Simulation summary

Formula, Space group, System, Functional, Remark, Result
amorphous In-Ga-Zn-O (In:Ga:Zn = 2:3:1), -, "O atom (bonded to 1 In and 2 Ga; to 2 In and 2 Ga without the defect; 2.32 Å from the defect) at an O vacancy holding one H (charge -1; as H on metal; the missing O was bonded to 2 In and 1 Ga; nearest metals Ga at 1.8 Å, In at 2.2 Å, In at 2.2 Å, Ga at 3.4 Å and In at 3.5 Å)", HSE06 on r2SCAN geometries, "such values missed their lab check; a learned potential made the glass; it may ionize in a larger cell; metals trap two of the electrons, and in HSE06 such forms are almost never as stable as charge +1; includes a lasting rearrangement of the glass", C_Q(¹⁷O) 3.76 MHz
Al(CH2CHCH2)(CH3)2 adsorbed on the Al/Ir termination of IrAl(110), -, -, detailed balance with unit sticking on RPBE//rev-vdW-DF2, "the same calculation in rev-vdW-DF2 missed its lab check on binding energies; some starts fell apart, so it may be short-lived", common logarithm of the desorption rate coefficient k_des in s⁻¹ at 200 °C 6.7; common logarithm of the desorption rate coefficient k_des in s⁻¹ at 300 °C 9.0; common logarithm of the desorption rate coefficient k_des in s⁻¹ at 400 °C 10.6
isolated slab with 6 metal-atom layers built from bulk P21/c HfO2 in the (100) orientation, -, 1 × (2 N replacing 3 O) per surface in a 27 Å² cell, r2SCAN on r2SCAN+rVV10 geometries, not checked against measurements, "surface energy per unit area (mean of both faces, relative to the crystal and free NH3 and H2O at 0 K) 5.0 J/m²; energy with respect to the bulk monoclinic (P21/c) phase and isolated NH3 and H2O molecules at 0 K 1411.0 meV per cation; substitution energy relative to the bare film per 3 O replaced with 2 N, with NH3 as reactant and H2O as product (negative if favourable) 5.130 eV; vacuum-level difference ΔE_vac between the two sides (absolute value) 0.11 eV"
Si–N bond cleavage by HF together with H3O⁺ in the silicon nitride cluster model Si(NH2)3-NH2 in aqueous solution, -, "reactants plus 3 explicit H2O, preformed etchant complex conc. 1 M, associative mechanism", LC-ωPBE-D3(BJ)/SMD//B3LYP-D4, this method missed its lab check, "ΔG(separated reactants → reactant complex) at 25 °C -50.7 kJ mol⁻¹; ΔG‡(TS1) vs. separated reactants (Si–O formation, 25 °C) -40.9 kJ mol⁻¹; Gibbs free energy at 25 °C of adduct intermediate Int1 referenced to the infinitely separated reactants -84.7 kJ mol⁻¹; Gibbs energy ΔG of transition state 2 (transfer of hydrogen) relative to the infinitely separated reactants at 25 °C -74.0 kJ mol⁻¹; relative Gibbs energy of the adduct INT2 (25 °C, separated reactants as zero) -108.5 kJ mol⁻¹; ΔG(TS3, 2 H transfers) vs. separated reactants at 25 °C -100.8 kJ mol⁻¹"
Cu, Fm-3m, "pair of substitutional Al and Ti atoms on the Cu sublattice, supercell of 108 sites, pair distance 3.55 Å, ideal sites 3.57 Å apart, 4 shared host neighbours", r2SCAN meta-GGA, this method missed its lab check on indium's pairs in Cu and Ag, binding energy Eb (positive values indicate an attractive interaction) 0.046 eV
Li + Kr system (two neutral atoms in free space), -, lowest-energy electronic state found, scalar-relativistic r2SCAN, -, highest occupied molecular orbital (HOMO) energy at r = 0.35 Å -3.06 eV; highest occupied molecular orbital (HOMO) energy at r = 0.4 Å -2.77 eV; highest occupied molecular orbital (HOMO) energy at r = 0.45 Å -2.60 eV; highest occupied molecular orbital (HOMO) energy at r = 0.5 Å -2.55 eV; highest occupied molecular orbital (HOMO) energy at r = 0.6 Å -2.59 eV; highest occupied molecular orbital (HOMO) energy at r = 0.7 Å -2.76 eV
β-Si3N4(0001) slab carrying 6.0 OH and 6.0 NH surface groups per nm², -, "full inhibitor layer of (dimethylamino)trimethylsilane (bound by SiMe3(NMe2) + H* → SiC3H9* + C2H7N), in-plane cell area 1.50 nm², areal density of 2.0 molecules/nm²", rev-vdW-DF2//r2SCAN+rVV10, r2SCAN+rVV10 missed its lab check on layers' densities and losses; the slab has a lower form, average reaction energy per molecule -0.97 eV; ΔE for re-adding the most weakly bound molecule to the layer -1.13 eV
interstitial B at the coincidence interface of tetragonal WSi2(110) with Ti-terminated TiN(111), -, "one solute per 0.71 nm² of interface, lattice-matched at 4:9 surface cells with a 0.2° twist, mismatch strain of 1.2% and 0.4% taken up by TiN", r2SCAN meta-GGA, "not checked against measurements; an idealized interface, with no sites tried inside the TiN; the conductor would break within itself first", "bulk-to-free-surface segregation energy of an interstitial solute, bulk WSi2 to TiN fracture surface (negative ⇒ segregation favoured) -2.40 eV"
gas-phase ion-pair formation e⁻ + Sb(iPr)Cl2 → SbCl2⁻ + iPr⁺ + e⁻, -, -, CCSD(T)//ωB97X-D3(BJ), not checked against measurements; a ground state's spin is unsure, minimum energy thermochemically required for the reaction at 0 K 7.86 eV
amorphous In-Ga-Zn-O (In:Ga:Zn = 4:2:3), -, "In atom (bonded to 5 O and 1 H; to 6 O without the defect; 2.16 Å from the defect) at an O vacancy holding two H (charge 0; as two H on metals; the missing O was bonded to 4 In; nearest metals In at 2.1 Å, In at 2.2 Å, In at 2.6 Å, In at 2.6 Å and In at 3.3 Å)", r2SCAN meta-GGA, not checked against measurements; a learned potential made the glass; with the core hole its sign may differ, initial-state contribution to the In 1s binding energy shift from the average over In atoms in the defect-free film -0.31 eV; initial-state chemical shift of the In 1s XPS binding energy from the same atom's defect-free value 0.43 eV
Si(110) surface with each topmost Si atom bonded to one H atom, -, "etch step (*Si)(*SiH)SiF2 + HCl(g) → (*SiH)SiClF2 + *SiH (HCl breaking the Si-Si back bond; once the site has reacted with 1 HF), cell area 1.25 nm²", transition-state theory on RPBE//r2SCAN+rVV10, r2SCAN+rVV10 missed its lab check on barriers, "base-10 logarithm of the reaction rate in s⁻¹ per unoccupied site, starting from the gaseous reactant at 1 Torr and 25 °C -32.0; base-10 logarithm of the reaction rate in s⁻¹ per unoccupied site, starting from the gaseous reactant at 1 Torr and 250 °C -17.0; base-10 logarithm of the reaction rate in s⁻¹ per unoccupied site, starting from the gaseous reactant at 1 Torr and 600 °C -8.9"
P4mm BaTiO3(001) slab between two RuO2-terminated SrRuO3(001) electrodes held at the same potential, -, "17 cation planes thick, ending in BaO, cubic perovskite SrRuO3 strained to fit the film, abrupt single-domain model, with Ca in place of all the outermost cations at its top interface, polarized toward the top interface", r2SCAN+rVV10, not checked against measurements, Pz(film center)/Pz(bulk) 68 %
"aqueous conversion of [In(CH2N5)(CH3N5)(OH)(H2O)3]⁺ (octahedral, singlet, ligand bound by 2 ring N, protonated at ring N) to [In(CH3N5)2(OH)2(H2O)]⁺ (trigonal bipyramidal, singlet, ligand bound by 2 ring N, protonated at ring N ×2)", -, "balanced by liquid water; ligand, in any protonation state: 5-aminotetrazolate", LC-ωPBE-D3(BJ)/SMD//B3LYP-D4 with no outer waters, not checked against measurements, ΔG° at 25 °C -0.3 kJ mol⁻¹
second transition state in the aqueous cleavage of the Si-N bond of Si(NH2)F2-N(SiH3)2 (a cluster model of silicon nitride) by HF with H3O⁺, -, "3 further explicit waters, etchant at 1 mol/L, its parts already together, associative path; at this point: Si-O forms", ωB97M-V/SMD//B3LYP-D4, -, bond order (Wiberg) of the Si–N linkage to the departing fragment 0.74; IAO charge on the central Si atom 1.94 e; IAO-derived partial atomic charge on the N being displaced -1.34 e; Wiberg index of the developing Si···O bond 0.06
AlPt, P2_13, -, PBEsol on rescaled r2SCAN geometries, not checked against measurements, bulk ballistic G/A along [10-1] (T = 300 K) 0.203 ×10¹⁵ S/m²
amorphous ternary oxide containing indium and gallium in a mole ratio of 3 to 1, -, "In atom (bonded to 5 O; 2.69 Å from the defect) at interstitial H (charge -1; as a hydroxyl; nearest metals In at 2.7 Å, In at 2.7 Å, In at 2.7 Å, Ga at 2.8 Å and In at 3.2 Å)", LAK on r2SCAN geometries, "such values missed their lab check, which had only other elements; a learned potential made the glass; metals trap two of the electrons, and in HSE06 such forms are almost never as stable as charge +1; includes a lasting rearrangement of the glass", ¹¹⁵In quadrupolar coupling constant C_Q 223 MHz
the gas-phase dissociation SnMe(NH2)3⁺ → SnMe(NH2)2 + NH2⁺, -, -, ωB97M-V//ωB97X-D3(BJ), not checked against measurements, 0 K dissociation energy 6.04 eV
c-BN, -, "point defect Ga_B, chemical potentials referenced to the elemental phases", r2SCAN with HSE06 band edges, not converged with the cell's size; not checked against measurements, midgap formation energy 4.71 eV; favored charge state for the Fermi level at the gap center 0.00 e
polar orthorhombic ZrO2 (space group Pca2_1) with 3.12% of the cations replaced by In and 3.12% by Nb, -, "stress-free, one Zr30InNbO64 SQS, homogeneous ferroelectric reversal, oxygen shifting across the cation planes via the Pbcm phase", r2SCAN+rVV10, -, cell volume per cation at the saddle point 33.01 Å3; theoretical Eg (at the transition state) 3.8 eV
V_O–N complex near the a-Al2O3/a-InGaZnO4 interface, -, 2.0 Å into the a-Al2O3 from interface 2, HSE06 hybrid DFT, one site in one model, "total spin magnetic moment (q = -1) 0.00 μB; shortest bond length of the N atom, to Al, charge state -1 1.784 Å; IAO-based partial atomic charge on N at total charge -1 -1.16 e"
amorphous In-Ga-Zn-O (In:Ga:Zn = 1:4:1), -, "O atom (neighbours Ga at 1.87 Å (which has 4 O), Ga at 1.89 Å (3 O), Ga at 2.00 Å (4 O); 2.84 Å from the defect) at an O vacancy (charge +1; the missing O was bonded to 3 Ga; nearest metals Ga at 1.7 Å, Ga at 1.9 Å, Ga at 2.6 Å, Zn at 3.4 Å and Ga at 3.4 Å)", r2SCAN meta-GGA, not checked against measurements; a learned potential made the glass; this form is never the stable one in HSE06, isotropic hyperfine interaction constant of the ¹⁷O nucleus -62.0 MHz; ¹⁷O hyperfine principal value (smallest in magnitude) -43.0 MHz; ¹⁷O HFC tensor principal value of intermediate magnitude -44.0 MHz; largest-magnitude principal value of the ¹⁷O hyperfine tensor -98.0 MHz
amorphous In-Ga-Zn oxide (In:Ga:Zn = 2:2:1), -, "O atom (bonded to 4 In; 3.50 Å from the defect) at interstitial H (charge -1; as a hydroxyl; nearest metals Zn at 2.4 Å, In at 2.7 Å, In at 2.8 Å, Ga at 2.9 Å and In at 3.1 Å)", HSE06 on r2SCAN geometries, "such values missed their lab check; a learned potential made the glass; metals trap two of the electrons, and in HSE06 such forms are almost never as stable as charge +1", C_Q(¹⁷O) -1.58 MHz
Ru(0001) (clean surface), -, "tricarbonyl(trimethylenemethane)ruthenium adsorbed on a full inhibitor layer of pyridine (bound by pyridine → pyridine*; 2.5 per nm²), A = 1.57 nm², P = 10 Pa", transition-state theory on r2SCAN+rVV10, not checked against measurements; with estimated vibrations, "log10 of the equilibrium site occupancy (fraction of sites) by the intact molecule at 250 °C, neglecting reactions -8.0"
"dehydrated amorphous SiO2 with strained, exposed Si sites and 1.4 free OH/nm²", -, "N atom (bonded to 2 C, and to Si of the surface) of intact adsorbed pyridine, θ = 0.69 nm⁻²", HSE06 ΔSCF on r2SCAN+rVV10 geometries, "not checked against measurements; one small patch, and a learned potential made the glass; the surface is metastable, as it has a lower form", core-level N 1s binding-energy shift (relative to N bonded to 2 C in gaseous pyridine) 2.47 eV